Calculated properties

[G0W0 from r2SCAN, with spin-orbit coupling where it matters, at 300 K] trigonal Ni3Zr4S8 (nickel zirconium sulfide) (P3m1), start: r²SCAN, carriers: electrons: G0W0 electron density-of-states effective mass = 4.05 mₑ
[G0W0 from r2SCAN, with spin-orbit coupling where it matters, at 300 K] cubic PtSiS (P213): G0W0 electron density-of-states effective mass = 6.74 mₑ